Calculations on CsK2YNb2O8 (0001) (P-3m1) with DFT (r2SCAN) (remark: may be polar) yield an E_surf of 0.80 J m-2.